Simulation summary

According to PBEsol, Hf2PdGe2 (P4/mbm) has an average volume per atom of 17.1 A^3/atom.
According to PET-MAD-S 1.6+D3(BJ) (machine-learned potential), monoclinic Ca2BiF (P2_1/c) has a polycrystalline shear modulus in the Voigt-Reuss-Hill approximation of 23.94 GPa, an E_VRH of 60.36 GPa, a Hill-averaged Poisson ratio of 0.261, a speed of sound (longitudinal, polycrystalline) of 3.891 km/s, a S-wave velocity of the polycrystalline material of 2.213 km/s and a ΘD (elastic) of 246.7 K.
According to PBEsol, Si substituting for Al in Co2AlGe (Fm-3m) (1 in 8) has a density of states within about 0.4 eV of the Fermi energy of 0.494 states/eV per atom, a spin polarization near the Fermi level of 7.69 %, a net spin magnetic moment per cell of 10.23 μB and a maximum atom-resolved spin moment of 0.694 μB.
At the HSE06 level, arsenic incorporated on the antimony sublattice (As_Sb) in orthorhombic ordered In0.75Al0.25P0.5Sb0.5 (Cmm2) (sublattice concentration 1/8) shows a substitution energy of -0.51 eV.
According to PBEsol, Ti6Ga2C (Fm-3m) has a magnetic moment per atom of 0.22 μ_B/atom.
According to r²SCAN+rVV10, selenium incorporated on the sulfur sublattice (Se_S) (site 3 of 3) in hexagonal MgLa3AlS7 (P6_3) (sublattice concentration 1/14) has a substitution energy of 0.55 eV.
According to r2SCAN, tetragonal ordered Ta0.8Nb0.2W (110) (P4/mmm) (9.1 Å slab) has a specific surface energy of 3.03 J/m².
According to CAM-B3LYP, CuAuAl2Se4 (I-4) has a calculated band-gap energy of 4.42 eV.